compound & symmetry & case & theory & remark & result \\
\hline
monoclinic Ga8TeSe3S4 & Cm & As substituting for Se (site 3 of 3), 8.33% As-doped & HSE06+D3(BJ) & - & calculated largest energy gap near the Fermi level 1.586 eV; calculated HOMO-LUMO energy gap ΔE_HL 0.000 eV \\
TaNiGe & Pnma & (010) surface, 5.6 Å film & r2SCAN+rVV10 & - & electron work function 4.83 eV \\
In4Ga3BSb8 & P3m1 & - & DFT (PBEsol) & - & V/N 30.0 Å^3/atom \\
Al & I4/mmm & Cd substituting for Al, 1 in 36 & DFT (r2SCAN) & - & substitution energy 0.75 eV \\
tetragonal V5Ga3 & I-4m2 & - & HSEsol & - & N(E) within ~0.4 eV of E_F 0.436 states/eV per atom \\
PdSn2 & Fm-3m & neutral O interstitial, 24-atom cell, Pd-rich & DFT (PBEsol) & - & defect formation energy -0.49 eV \\
LiNbO3-type MgTiO3(11-20) slab & - & slab thickness = 10.1 Å & DFT (PBEsol) & - & E_vac − E_VBM 7.01 eV \\
tetragonal SrAg2Zn2(100) slab & P4/nmm & slab thickness = 4.5 Å & HISS & doubtful & electron work function 3.41 eV \\
MgSc2Au & P4/mmm & - & DFT (PBEsol) & - & enthalpy of formation -0.46 eV atom⁻¹ \\
trigonal Cs2Sb2Al2O7 & P-3m1 & - & hybrid DFT (HSE06) & - & calculated energy band gap 4.76 eV \\
monoclinic Mo2SnSe6 & Cm & - & DFT (LDA) & - & N(E) within ~0.4 eV of E_F 0.332 states/eV per atom \\
trigonal V2PdAuS4 & P-3m1 & Mn substituting for vanadium, sublattice concentration 1/8 & r2SCAN+rVV10 & - & substitution energy 1.90 eV \\
Ga2B3P5 & Cm & - & DFT (LDA) & - & enthalpy of formation -0.25 eV atom⁻¹ \\
hexagonal Mg2Mo3O8 & P63mc & Zn substituting for Mo, sublattice concentration 1/6 & hybrid DFT (HSE06) & doubtful: a label or description may not fit the structure that was computed & substitution energy 1.76 eV \\
monoclinic HfTi2S6 & C2/m & - & rev-vdW-DF2 & - & median ħω of optical transitions 1.987 eV \\
trigonal MoP & P3m1 & Zr substituting for Mo, sublattice concentration 1/18 & AM05 & doubtful: it includes the strain energy of another functional's geometry & substitution energy -0.70 eV \\
Nb5Se4 & I4/m & - & SCAN+rVV10 & - & N(E) within ~0.4 eV of E_F 0.507 states/eV per atom \\
monoclinic Au2Ag12In5 & C2/m & - & optPBE-vdW & - & N(E) within ~0.4 eV of E_F 0.273 states/eV per atom \\
tetragonal TaPd2Cu(110) slab & P4/mmm & slab thickness = 4.0 Å & r2SCAN+SOC & - & surface energy per unit area 2.07 J/m² \\
X1-La2SiO5 & - & - & vdW-DF & doubtful: it includes the strain energy of another functional's geometry & enthalpy of formation -3.44 eV atom⁻¹ \\
tetragonal Sr2Ca2SbBiO(100) slab & I4mm & slab thickness = 4.8 Å & DFT (LDA) & - & E_vac − E_VBM 2.84 eV \\
tetragonal Ag5Cu & P4/mmm & neutral Ag-site vacancy (site 3 of 3), cell size N_atoms = 24 & DFT (r2SCAN) & - & average nearest-neighbor outward relaxation at the defect site -0.081 Å; largest displacement magnitude among host-lattice atoms 0.201 Å \\
hexagonal HfTa3C2 & P63/mmc & neutral O interstitial defect, vs. pure elements, 48 atoms/cell & r2SCAN+rVV10 & - & defect formation energy -5.02 eV \\
monoclinic FeSeS & P21/c & - & hybrid DFT (HSE06) & - & V/N 15.0 Å^3/atom \\